First-principles data

1. AlB2 (P6/mmm), Zr substituting for Al, 1 in 18: DFT (r2SCAN) DOS within ~0.4 eV of EF 0.104 states/eV per atom
2. LiNbO3-type MgTiO3 (R3c, No. 161), substitutional P impurity at the Mg site, 1 in every 8 substituted: DD-RSH-CAM (remark: doubtful) theoretical widest band gap in the vicinity of the Fermi level 2.553 eV [lab value: undoped MgTiO3 (geikielite, R-3): band gap = 3.7 eV]